Calculated properties

PBE run on Co2Pd, (001) slab, parent-cubic {110} orientation, with a thickness of about 12 Å finished: net spin moment = 1.32 Bohr magnetons per atom
PBE run on TiCoSi (Pnma) (remark: doubtful: it includes the strain energy of another functional's geometry) finished: enthalpy of formation = -0.81 eV/atom